DFT results

DFT (r2SCAN) predicts that zinc-blende InSb (space group F-43m) has a highest zone-center phonon frequency of the computed cell of 168.2 cm⁻¹.
PET-OMAD-S+D3(BJ) (machine-learned potential) gives Li9Bi2Sb (lithium bismuth antimonide) (space group Immm) an isotropic shear modulus μ (Hill approximation) of 25.70 GPa, a Young's modulus (Voigt–Reuss–Hill average) of 62.06 GPa, a highest zone-center phonon frequency of the computed cell of 422.8 cm⁻¹, an E_mix (ref. Li3Sb and Li3Bi, both Fm-3m) of 1.254 meV/atom, a Voigt-Reuss-Hill Poisson ratio ν_VRH of 0.207 and a longitudinal wave speed cL in a polycrystal of 3.702 km/s.